ωB97X-D3(BJ) gives gaseous TeCl(OSiMe3)⁻ (doublet, anion of: chloro(trimethylsiloxo)tellurium) a distance between the tellurium and chlorine atoms of 2.637 Å, a distance between the tellurium and oxygen atoms of 2.103 Å and a Cl-Te-O bond angle of 177 °.